Computed values

At the r2SCAN meta-GGA level, CoNiAu2Sn4 (P2/m, No. 10) (ε_biax = +2% in the (100) plane) shows a longest center-to-vertex distance in the Au coordination polyhedron of 2.893 Å and a relative change in the (100) interplanar spacing of -1.343 %.
According to DFT (PBEsol), LiLa4AuO8 (Cmmm, No. 65) has a longest center-to-vertex distance in the Au coordination polyhedron of 2.008 Å.
At the DFT (PBE) level, NiAuSn8 (C222) (+3% uniaxial strain along [001]) shows a longest center-to-vertex distance in the Au coordination polyhedron of 2.963 Å and an average lateral strain of -0.614 %.
At the PBE+D3(BJ) level, AuBiCl4 (Cmmm, No. 65) (pressurized to 3 GPa) shows a longest center-to-vertex distance in the Au coordination polyhedron of 2.599 Å and a volumetric change of -8.272 %.
At the DFT (PBE) level, AuCuSn8 (C222) (+1% biaxial strain in the (001) plane) shows a longest center-to-vertex distance in the Au coordination polyhedron of 2.957 Å.
At the DFT (PBEsol) level, CoAuNi2Si4 (Pm, No. 6) (ε_biax = -3% in the (001) plane) shows a longest center-to-vertex distance in the Au coordination polyhedron of 2.809 Å and a relative change in the (001) interplanar spacing of 3.428 %.
According to DFT (PBE), Au3PdSn4 (P2/m, No. 10) (-2% [100] uniaxial strain) has a longest center-to-vertex distance in the Au coordination polyhedron of 2.976 Å and an average lateral strain of 0.640 %.
According to DFT (PBEsol), AuIn4 (C2/m, No. 12) (ε_biax = +2% in the (100) plane) has a longest center-to-vertex distance in the Au coordination polyhedron of 2.822 Å and a relative change in the (100) interplanar spacing of -2.520 %.
According to DFT-LDA, Ir2Au2Ga3Al3 (Pm, No. 6) (-0.8% [001] uniaxial strain) has a longest center-to-vertex distance in the Au coordination polyhedron of 3.108 Å and an average lateral strain of 0.240 %.
According to r2SCAN meta-GGA, ThAu (Cmcm, No. 63) has a longest center-to-vertex distance in the Au coordination polyhedron of 3.284 Å.
At the DFT (PBE) level, AuCuNiSn (Pmn21) (-0.5% uniaxial strain along [001]) shows a longest center-to-vertex distance in the Au coordination polyhedron of 2.951 Å and an average lateral strain of 0.193 %.
According to DFT (PBEsol), PdAuSn8 (C222, No. 21) (-0.8% [010] uniaxial strain) has a longest center-to-vertex distance in the Au coordination polyhedron of 2.898 Å and an average lateral strain of 0.262 %.
At the DFT (PBE) level, AuAg9In2 (Cmmm, No. 65) (ε_biax = +2.4% in the (001) plane) shows a longest center-to-vertex distance in the Au coordination polyhedron of 3.042 Å and a relative change in the (001) interplanar spacing of -4.084 %.
According to DFT (PBE), Au4In3Sn (Pmm2, No. 25) (-2.4% [001] uniaxial strain) has a longest center-to-vertex distance in the Au coordination polyhedron of 3.125 Å and an average lateral strain of 1.068 %.
According to DFT (PBE), Cs2Au2I3Cl3 (Fmm2, No. 42) (-3.6% [001] uniaxial strain) has a longest center-to-vertex distance in the Au coordination polyhedron of 2.706 Å and an average lateral strain of 0.734 %.
According to DFT (PBE), PtAuSn8 (C222, No. 21) (ε_biax = -2.4% in the (010) plane) has a longest center-to-vertex distance in the Au coordination polyhedron of 2.911 Å and a relative change in the (010) interplanar spacing of 2.568 %.